DFT results

Zr3C2 [Fddd] by PBEsol, quasi-harmonic to first order => PBEsol coefficient of linear thermal expansion (CLTE) at 300 K, averaged over the three axes 4.9 ×10⁻⁶ K⁻¹, PBEsol mean coefficient of linear thermal expansion (CLTE) between 300 and 1000 K 5.9 ×10⁻⁶ K⁻¹, average Grüneisen parameter at 300 K (PBEsol) 1.11, (∂P/∂T)_V at 300 K from PBEsol 2.40 MPa/K
Ir2ZnAl intermetallic [#225] by PBEsol, quasi-harmonic to first order => PBEsol coefficient of linear thermal expansion (CLTE) at 300 K, averaged over the three axes 8.2 ×10⁻⁶ K⁻¹, PBEsol mean coefficient of linear thermal expansion (CLTE) between 300 and 1000 K 8.7 ×10⁻⁶ K⁻¹, average Grüneisen parameter at 300 K (PBEsol) 2.06, (∂P/∂T)_V at 300 K from PBEsol 5.89 MPa/K